Simulation summary

MS1 gives cubic TaNbW<sub>2</sub> (110) [Fm-3m] (9.1 Å thick layer) a vacuum work function of 4.70 eV.
PBEsol predicts that rhombohedral BaCu<sub>2</sub>Al (10-10) [R-3m] (3.7 Å thick layer) has a vacuum work function of 3.53 eV.
r2SCAN predicts that inverse Heusler Mn<sub>2</sub>CoGe (110) (4.0 Å thick layer) has a vacuum work function of 4.20 eV.
r²SCAN+rVV10 predicts that the (11-20) surface plane of kotulskite (palladium monotelluride) [P6<sub>3</sub>/mmc] (12.5 Å thick layer) has a vacuum work function of 4.83 eV.
PBEsol predicts that a (101) surface slab of IrAuSn<sub>4</sub> (≈11-Å-thick layer, film plane {111} in the underlying cubic frame) has a vacuum work function of 4.20 eV.
PBEsol gives the (110) surface of VPt4 [I4/m] (8.7 Å film) a vacuum work function of 5.12 eV.
r²SCAN+rVV10 gives orthorhombic MoCoGe (001) [Pnma] (6.9 Å thick layer) a vacuum work function of 4.48 eV.
WC gives tetragonal Zr<sub>3</sub>Ti<sub>2</sub>Ag (110) [P4/mmm] (4.3 Å thick layer) a vacuum work function of 3.35 eV.